| compound | symmetry | functional | result |
|---|---|---|---|
| Cs3Ag3Sb2 | #166 | r²SCAN+rVV10 | cell volume per atom 36.2 A^3/atom |
| MgZn2S3 | #36 | DFT-r2SCAN | n(Zn 3d) per atom summed over filled states 10; Zn 3d-band center vs. VBM (occupied states) -5.81 eV; n(S 3p) per atom summed over filled states 5.3; S 3p-band center vs. VBM (occupied states) -2.13 eV |
| MnAu3 | P4/mmm | DFT-r2SCAN | real permittivity ε′ at 633 nm -7.1; ε″(633 nm) 13 |
| Hf2Zr7Rh2 | #12 | DFT-r2SCAN | magnetic moment 0.01 μB per atom |
| Ba3PtIn3Sn2 | #189 | DFT-r2SCAN | ε_2^inter(0.5 eV) 21; ε_2^inter(0.75 eV) 34; ε_2^inter(1 eV) 32; ε_2^inter(1.25 eV) 29; ε_2^inter(1.5 eV) 28; ε_2^inter(2 eV) 18 |
| Ag7NbS6 | #1 | r²SCAN shifted to the HSE06 gap | computed energy difference ΔE (absorption onset minus band gap) 0.26 eV; energy at which direct absorption first reaches 10 per micrometre 2.43 eV; absorption coefficient at 589 nm from direct transitions 1.8 per μm; ideal solar cell efficiency for a 0.5 μm thick absorber with direct absorption only 19.0 % |
| InZr2Te4 | P2/m | r²SCAN+rVV10 | first-neighbor distance r(Zr–Te) 2.91 angstrom; first-neighbor distance r(In–Te) 3.30 angstrom |
| TlInAs2O7 | P-1 | DFT-r2SCAN | valence-band separation E_v1 − E_v2 0.00 eV |